First-principles data

Calculations on the 197Au Mössbauer spectrum of Mg$_5$Au$_3$Sn (P6$_3$/mcm) with DFT-r2SCAN yield a quadrupolar splitting for Au of -1.24 mm/s, a principal EFG component V$_{zz}$ at the Au site of -11.5 ×10²¹ V/m² and a (V$_{xx}$ − V$_{yy}$)/V$_{zz}$ at the Au site of 0.33. Calculations on the 193Ir Mössbauer spectrum of Y$_2$RhIrGa (Imm2) with DFT-r2SCAN yield a quadrupolar splitting for Ir of -5.96 mm/s, a principal EFG component V$_{zz}$ at the Ir site of -34.6 ×10²¹ V/m² and a (V$_{xx}$ − V$_{yy}$)/V$_{zz}$ at the Ir site of 0.87. With DFT-r2SCAN, we obtain for the 193Ir Mössbauer spectrum of La8Ir2In (C2/m) a quadrupolar splitting for Ir of 2.67 mm/s, a principal EFG component V$_{zz}$ at the Ir site of 15.1 ×10²¹ V/m² and a (V$_{xx}$ − V$_{yy}$)/V$_{zz}$ at the Ir site of 0.97. Calculations on the 193Ir Mössbauer spectrum of Ni$_3$IrCu$_2$ (Fddd) with DFT-r2SCAN yield a quadrupolar splitting for Ir of 0.34 mm/s, a principal EFG component V$_{zz}$ at the Ir site of 1.95 ×10²¹ V/m² and a (V$_{xx}$ − V$_{yy}$)/V$_{zz}$ at the Ir site of 0.97. With DFT-r2SCAN, we obtain for the 193Ir Mössbauer spectrum of SrIrGaSn (R3m) a quadrupolar splitting for Ir of 2.83 mm/s, a principal EFG component V$_{zz}$ at the Ir site of 18.3 ×10²¹ V/m² and a (V$_{xx}$ − V$_{yy}$)/V$_{zz}$ at the Ir site of 0.00. With DFT-r2SCAN, we obtain for the 193Ir Mössbauer spectrum of BaFeIrAs$_2$ (I$\bar{4}$m2) a quadrupolar splitting for Ir of 1.25 mm/s, a principal EFG component V$_{zz}$ at the Ir site of 8.08 ×10²¹ V/m² and a (V$_{xx}$ − V$_{yy}$)/V$_{zz}$ at the Ir site of 0.07. With DFT-r2SCAN, we obtain for the 197Au Mössbauer spectrum of CaAu$_2$ (P6/mmm) a quadrupolar splitting for Au of 2.58 mm/s, a principal EFG component V$_{zz}$ at the Au site of 24.4 ×10²¹ V/m² and a (V$_{xx}$ − V$_{yy}$)/V$_{zz}$ at the Au site of 0.00. With DFT-r2SCAN, we obtain for the 193Ir Mössbauer spectrum of Ni$_{12}$IrZn$_3$ (P4/mmm) a quadrupolar splitting for Ir of -0.44 mm/s, a principal EFG component V$_{zz}$ at the Ir site of -2.88 ×10²¹ V/m² and a (V$_{xx}$ − V$_{yy}$)/V$_{zz}$ at the Ir site of 0.00. With DFT-r2SCAN, we obtain for the 193Ir Mössbauer spectrum of TaIr (P2$_1$/m) a quadrupolar splitting for Ir of 0.87 mm/s, a principal EFG component V$_{zz}$ at the Ir site of 5.64 ×10²¹ V/m² and a (V$_{xx}$ − V$_{yy}$)/V$_{zz}$ at the Ir site of 0.14. With DFT-r2SCAN, we obtain for the 193Ir Mössbauer spectrum of Rh$_5$Ir (Amm2) a quadrupolar splitting for Ir of -0.56 mm/s, a principal EFG component V$_{zz}$ at the Ir site of -3.39 ×10²¹ V/m² and a (V$_{xx}$ − V$_{yy}$)/V$_{zz}$ at the Ir site of 0.68. Calculations on the 193Ir Mössbauer spectrum of Sr$_2$Ir$_2$In (Immm) with DFT-r2SCAN yield a quadrupolar splitting for Ir of -2.37 mm/s, a principal EFG component V$_{zz}$ at the Ir site of -14.3 ×10²¹ V/m² and a (V$_{xx}$ − V$_{yy}$)/V$_{zz}$ at the Ir site of 0.67. With DFT-r2SCAN, we obtain for the 197Au Mössbauer spectrum of Ti$_4$AuSi$_4$ (C2/m) a quadrupolar splitting for Au of 0.70 mm/s, a principal EFG component V$_{zz}$ at the Au site of 5.82 ×10²¹ V/m² and a (V$_{xx}$ − V$_{yy}$)/V$_{zz}$ at the Au site of 0.90. Calculations on the 193Ir Mössbauer spectrum of Ni$_3$Rh$_2$Ir$_2$ (C2/m) with DFT-r2SCAN yield a quadrupolar splitting for Ir of -0.60 mm/s, a principal EFG component V$_{zz}$ at the Ir site of -3.81 ×10²¹ V/m² and a (V$_{xx}$ − V$_{yy}$)/V$_{zz}$ at the Ir site of 0.33. With DFT-r2SCAN, we obtain for the 197Au Mössbauer spectrum of La$_2$AuGe$_2$ (C2/m) a quadrupolar splitting for Au of 3.81 mm/s, a principal EFG component V$_{zz}$ at the Au site of 35.9 ×10²¹ V/m² and a (V$_{xx}$ − V$_{yy}$)/V$_{zz}$ at the Au site of 0.09. With DFT-r2SCAN, we obtain for the 193Ir Mössbauer spectrum of AgMnIrO$_6$ (P$\bar{3}$1c) a quadrupolar splitting for Ir of 0.27 mm/s, a principal EFG component V$_{zz}$ at the Ir site of 1.72 ×10²¹ V/m² and a (V$_{xx}$ − V$_{yy}$)/V$_{zz}$ at the Ir site of 0.00. With r²SCAN+rVV10, we obtain for the 193Ir Mössbauer spectrum of TaIrSe$_4$ (Cm) a quadrupolar splitting for Ir of 1.94 mm/s, a principal EFG component V$_{zz}$ at the Ir site of 12.1 ×10²¹ V/m² and a (V$_{xx}$ − V$_{yy}$)/V$_{zz}$ at the Ir site of 0.47.